hybrid DFT (HSE06) predicts that the point defect Be_Ca in fluorite calcium difluoride (remark: this charge state isn't settled) has a d_NN(Be–F) at q = -2 of 1.55 Å and a Be dopant offset from the lattice site at q = -2 of 1.26 Å.